Calculated properties

With r2SCAN+rVV10, we obtain for the reaction O-H* + Hf(OiPr)4 → O-Hf(OiPr)3* + iPrOH (Hf(OiPr)4 = tetraisopropoxohafnium) on amorphous HfO2 with 6.7 OH per nm² (2.39 nm² cell) (remark: one patch of a glass that a learned potential made) a Bader charge on the reacting H atom in the transition state of 0.63 e and a Bader charge on the reacting Hf atom in the transition state of 2.72 e.